Calculated properties

gaseous Ag(MeCp) (name: (methylcyclopentadienyl)silver) was studied in ωB97M-V//ωB97X-D3(BJ), where its C 2p share of the orbital emptied by vertical ionization equals 90 % and its root-mean-square radius of the orbital emptied by vertical ionization equals 1.9 Å.